ordered Hf0.75Zr0.25Se2 (space group P2/m) by PBE+D3(BJ) -> energy relative to the C2/m order -0.139 meV/atom